Computed values

According to LAK with a full core hole on r²SCAN geometries, the O atom (of those within 4 Å) whose 1s level changes most at an O vacancy (charge +2) in amorphous In-Ga-Zn oxide (In:Ga:Zn = 4:2:3) (remark: such values missed their lab check; a learned potential made the glass; some sites aren't minima in HSE06; some sites include a lasting rearrangement of the glass) has a 1σ scatter of the O K-edge XAS center-of-gravity shift over 24 sites of 0.20 eV, a site-matched ΔEc of the O K edge relative to the pristine host, averaged over 5 sites bonded to 2 In, 1 Ga and 1 Zn of 0.03 eV, a mean O K-edge center-of-mass shift with respect to the defect-free structure at the same site, 3 sites bonded to 3 In of -0.08 eV and an average shift in the center of gravity of the O K-edge absorption relative to the same atom without the defect (3 sites with 3 In and 1 Zn nearest neighbors) of -0.12 eV. At the LAK with a full core hole on r²SCAN geometries level, the O atom (of those within 4 Å) whose 1s level changes most at an O vacancy (charge 0) in non-crystalline In–Ga–Zn oxide with [In]:[Ga]:[Zn] = 3:1:1 (remark: such values missed their lab check; a learned potential made the glass; some sites may ionize in a larger cell; some sites aren't minima in HSE06; some sites include a lasting rearrangement of the glass) shows a 1σ scatter of the O K-edge XAS center-of-gravity shift over 31 sites of 0.21 eV, an average shift in the center of gravity of the O K-edge absorption relative to the same atom without the defect (3 sites with 2 In and 1 Ga nearest neighbors) of 0.10 eV, a site-matched ΔEc of the O K edge relative to the pristine host, averaged over 3 sites bonded to 2 In, 1 Ga and 1 Zn of -0.13 eV, a mean O K-edge center-of-mass shift with respect to the defect-free structure at the same site, 6 sites bonded to 3 In of -0.11 eV, an average shift in the center of gravity of the O K-edge absorption relative to the same atom without the defect (4 sites with 3 In and 1 Ga nearest neighbors) of -0.25 eV and a site-matched ΔEc of the O K edge relative to the pristine host, averaged over 3 sites bonded to 1 In, 1 Ga and 2 Zn of -0.02 eV. According to r²SCAN with a full core hole, the O atom (of those within 4 Å) whose 1s level changes most at an O vacancy (charge 0) in non-crystalline In–Ga–Zn oxide with [In]:[Ga]:[Zn] = 1:2:1 (remark: such values missed their lab check; a learned potential made the glass; some sites include a lasting rearrangement of the glass) has a 1σ scatter of the O K-edge XAS center-of-gravity shift over 32 sites of 0.20 eV, an average shift in the center of gravity of the O K-edge absorption relative to the same atom without the defect (7 sites with 2 Ga and 1 Zn nearest neighbors) of -0.06 eV, an average shift in the center of gravity of the O K-edge absorption relative to the same atom without the defect (3 sites with 2 In and 1 Ga nearest neighbors) of -0.02 eV, an average shift in the center of gravity of the O K-edge absorption relative to the same atom without the defect (4 sites with 1 In and 2 Ga nearest neighbors) of -0.05 eV, a site-matched ΔEc of the O K edge relative to the pristine host, averaged over 9 sites bonded to 1 In, 1 Ga and 1 Zn of 0.14 eV and a site-matched ΔEc of the O K edge relative to the pristine host, averaged over 3 sites bonded to 1 In, 1 Ga and 2 Zn of -0.24 eV. According to LAK with a full core hole on r²SCAN geometries, a hydroxyl's O at interstitial H (charge +1) in low-density a-InGaZnO4 (ρ = 5.24 g/cm³) (remark: such values missed their lab check; a learned potential made the glass; some sites aren't minima in HSE06; some sites include a lasting rearrangement of the glass) has a 1σ scatter of the O K-edge XAS center-of-gravity shift over 36 sites of 0.21 eV, an average shift in the center of gravity of the O K-edge absorption relative to the same atom without the defect (5 sites with 1 Ga and 1 Zn nearest neighbors) of 0.79 eV, a mean O K-edge center-of-mass shift with respect to the defect-free structure at the same site, 4 sites bonded to 2 In of 0.81 eV, an average shift in the center of gravity of the O K-edge absorption relative to the same atom without the defect (6 sites with 2 In and 1 Zn nearest neighbors) of 0.77 eV, an average shift in the center of gravity of the O K-edge absorption relative to the same atom without the defect (5 sites with 1 In and 1 Ga nearest neighbors) of 0.98 eV and a site-matched ΔEc of the O K edge relative to the pristine host, averaged over 3 sites bonded to 1 In, 1 Ga and 1 Zn of 0.78 eV.